First-principles data

V2P5O16 [No. 13]
functional: r2SCAN
magnetisation: 0.11 T
spin polarisation at Fermi level: 100 %

Cr3PdN(001) slab [No. 115], top layer CrPd, then Cr
functional: r2SCAN
work function: 3.90 eV